First-principles data

- NiGeSe3 (C2/m): r2SCAN+rVV10 RMS atomic displacement (Ni, a axis, 298 K) 0.135 Å, root mean square displacement (RMSD) of Ni along the crystallographic b axis at 298 K 0.087 Å, rms thermal displacement of Ni atoms parallel to c at 298 K 0.118 Å, RMS atomic displacement (Ge, a axis, 298 K) 0.136 Å, root mean square displacement (RMSD) of Ge along the crystallographic b axis at 298 K 0.091 Å, rms thermal displacement of Ge atoms parallel to c at 298 K 0.124 Å
- Ti2MnNiO6 (R3): r2SCAN+U rms thermal displacement of O atoms parallel to c at 298 K 0.076 Å, square root of the mean-square displacement (MSD) of O along an axis normal to c at 298 K 0.071 Å